{"compound": "gas-phase dissociation Ir(iPr-amd)(C2H4) → Ir(C2H4) + iPr-amd", "system": "iPr-amd: N,N'-diisopropylacetamidinato", "method": "r2SCAN-D4//ωB97X-D3(BJ)", "remark": "not checked against measurements", "bond dissociation energy at 0 K [eV]": 3.70}
{"compound": "gas-phase dissociation Ti(OMe)4(SMe2) → Ti(OMe)4 + Me2S", "method": "B2GP-PLYP-D3(BJ)//ωB97X-D3(BJ)", "remark": "not checked against measurements", "bond dissociation energy at 0 K [eV]": 0.39}
{"compound": "the gas-phase dissociation NbF5(OMe2) → NbF4(OMe2) + F", "method": "B2GP-PLYP-D3(BJ)//ωB97X-D3(BJ)", "remark": "not checked against measurements", "bond dissociation energy at 0 K [eV]": 5.43}
{"compound": "the gas-phase dissociation InCpMe2 → InMe2 + Cp", "method": "CCSD(T)//ωB97X-D3(BJ)", "remark": "not checked against measurements", "bond dissociation energy at 0 K [eV]": 2.66}
{"compound": "gas-phase dissociation GeMe3(NiPr2) → GeMe3 + NiPr2", "method": "B2GP-PLYP-D3(BJ)//ωB97X-D3(BJ)", "remark": "not checked against measurements", "bond dissociation energy at 0 K [eV]": 3.18}
{"compound": "gas-phase dissociation Co(NH2)(cod) → Co(NH2) + cod", "system": "cod: 1,5-cyclooctadiene", "method": "B2GP-PLYP-D3(BJ)//ωB97X-D3(BJ)", "remark": "not checked against measurements; spin-contaminated", "bond dissociation energy at 0 K [eV]": 1.93}
{"compound": "gas-phase dissociation Cu(dmae)2 → Cu(dmae) + dmae", "system": "dmae: 2-dimethylaminoethoxo", "method": "r2SCAN-D4//ωB97X-D3(BJ)", "remark": "not checked against measurements", "bond dissociation energy at 0 K [eV]": 3.76}
{"compound": "unimolecular decomposition of MoCl5(SH)(g) to MoCl4(SH)(g) and Cl(g)", "method": "CCSD(T)//ωB97X-D3(BJ)", "remark": "not checked against measurements; some of this molecule's thresholds have a large triples correction", "bond dissociation energy at 0 K [eV]": 1.14}
{"compound": "gas-phase dissociation CrO2(NEtMe)2 → CrO2(NEtMe) + NEtMe", "method": "ωB97M-V//ωB97X-D3(BJ)", "remark": "not checked against measurements; the double hybrid and the other functionals disagree", "bond dissociation energy at 0 K [eV]": 2.11}
{"compound": "the gas-phase dissociation Hf(GeH3)(NMe2)3 → Hf(GeH3)(NMe2)2 + NMe2", "method": "PBE0-D3(BJ)//ωB97X-D3(BJ)", "remark": "not checked against measurements", "bond dissociation energy at 0 K [eV]": 4.23}
{"compound": "the gas-phase dissociation ScCl3(PMe3) → ScCl3 + PMe3", "method": "PBE0-D3(BJ)//ωB97X-D3(BJ)", "remark": "not checked against measurements", "bond dissociation energy at 0 K [eV]": 1.66}
{"compound": "gas-phase reaction WCl5(C5H5N) → WCl4(C5H5N) + Cl", "system": "py: pyridine", "method": "ωB97M-V//ωB97X-D3(BJ)", "remark": "not checked against measurements", "bond dissociation energy at 0 K [eV]": 2.63}
{"compound": "the gas-phase dissociation AsH(NEt2)2 → AsH(NEt2) + NEt2", "method": "r2SCAN-D4//ωB97X-D3(BJ)", "remark": "not checked against measurements", "bond dissociation energy at 0 K [eV]": 1.91}
{"compound": "gas-phase dissociation Hf(SiCl3)(NMe2)3 → Hf(SiCl3)(NMe2)2 + NMe2", "method": "PBE0-D3(BJ)//ωB97X-D3(BJ)", "remark": "not checked against measurements", "bond dissociation energy at 0 K [eV]": 4.34}
{"compound": "gas-phase dissociation Co(EtCp)H → Co(EtCp) + H", "method": "CCSD(T)//ωB97X-D3(BJ)", "remark": "not checked against measurements", "bond dissociation energy at 0 K [eV]": 2.99}
{"compound": "the gas-phase dissociation Mn(SiH3)(CO)4 → Mn(CO)4 + SiH3", "method": "ωB97M-V//ωB97X-D3(BJ)", "remark": "not checked against measurements; a ground state's spin is unsure", "bond dissociation energy at 0 K [eV]": 2.67}
{"compound": "the gas-phase dissociation LaEt2(OH) → LaEt2 + OH", "method": "ωB97M-V//ωB97X-D3(BJ)", "remark": "not checked against measurements", "bond dissociation energy at 0 K [eV]": 5.47}
{"compound": "gas-phase dissociation ZnMe(SiMe3) → Zn(SiMe3) + CH3", "method": "CCSD(T)//ωB97X-D3(BJ)", "remark": "not checked against measurements", "bond dissociation energy at 0 K [eV]": 3.04}
{"compound": "the gas-phase dissociation SeCl(OSiMe3) → Se(OSiMe3) + Cl", "method": "PBE0-D3(BJ)//ωB97X-D3(BJ)", "remark": "not checked against measurements", "bond dissociation energy at 0 K [eV]": 2.69}
{"compound": "gas-phase dissociation Zr(GeH3)(NMe2)3 → Zr(GeH3)(NMe2)2 + NMe2", "method": "ωB97M-V//ωB97X-D3(BJ)", "remark": "not checked against measurements", "bond dissociation energy at 0 K [eV]": 4.04}
{"compound": "gas-phase dissociation VH(NHMe)3 → V(NHMe)3 + H", "method": "PBE0-D3(BJ)//ωB97X-D3(BJ)", "remark": "not checked against measurements", "bond dissociation energy at 0 K [eV]": 2.32}
{"compound": "gas-phase dissociation Ag(MeCp) → Ag + MeCp", "method": "CCSD(T)//ωB97X-D3(BJ)", "remark": "not checked against measurements", "bond dissociation energy at 0 K [eV]": 1.51}
{"compound": "cleavage of the SbCl2–NiPr2 bond in gas-phase SbCl2(NiPr2)", "method": "r2SCAN-D4//ωB97X-D3(BJ)", "remark": "not checked against measurements", "bond dissociation energy at 0 K [eV]": 2.16}
{"compound": "gas-phase dissociation InCl2(NMe3) → InCl2 + NMe3", "method": "CCSD(T)//ωB97X-D3(BJ)", "remark": "not checked against measurements", "bond dissociation energy at 0 K [eV]": 1.22}
{"compound": "the gas-phase dissociation B(NH2)(NHtBu)2 → B(NHtBu)2 + NH2", "method": "PBE0-D3(BJ)//ωB97X-D3(BJ)", "remark": "not checked against measurements", "bond dissociation energy at 0 K [eV]": 4.98}
{"compound": "gas-phase dissociation Sc(NEtMe)2(OH) → Sc(NEtMe)(OH) + NEtMe", "method": "r2SCAN-D4//ωB97X-D3(BJ)", "remark": "not checked against measurements", "bond dissociation energy at 0 K [eV]": 3.47}
{"compound": "gas-phase dissociation RuCpEt → RuEt + Cp", "method": "CCSD(T)//ωB97X-D3(BJ)", "remark": "not checked against measurements; some of this molecule's thresholds have a large triples correction; a species has a lower, rearranged form", "bond dissociation energy at 0 K [eV]": 4.60}
{"compound": "the gas-phase dissociation ScEt2(NH2) → ScEt2 + NH2", "method": "ωB97M-V//ωB97X-D3(BJ)", "remark": "not checked against measurements", "bond dissociation energy at 0 K [eV]": 4.46}
{"compound": "gas-phase dissociation Mo(CO)5(SMe2) → Mo(CO)4(SMe2) + CO", "method": "B2GP-PLYP-D3(BJ)//ωB97X-D3(BJ)", "remark": "not checked against measurements", "bond dissociation energy at 0 K [eV]": 1.64}
{"compound": "the gas-phase dissociation MnCp(CO)2(CNMe) → Mn(CO)2(CNMe) + Cp", "system": "CNMe: methyl isocyanide", "method": "PBE0-D3(BJ)//ωB97X-D3(BJ)", "remark": "not checked against measurements; the double hybrid and the other functionals disagree", "bond dissociation energy at 0 K [eV]": 4.21}
{"compound": "gas-phase dissociation W(CO)5(SMe2) → W(CO)5 + Me2S", "method": "B2GP-PLYP-D3(BJ)//ωB97X-D3(BJ)", "remark": "not checked against measurements", "bond dissociation energy at 0 K [eV]": 1.83}
{"compound": "gas-phase dissociation Te(NHMe)(NEtMe) → Te(NEtMe) + NHMe", "method": "ωB97M-V//ωB97X-D3(BJ)", "remark": "not checked against measurements", "bond dissociation energy at 0 K [eV]": 1.97}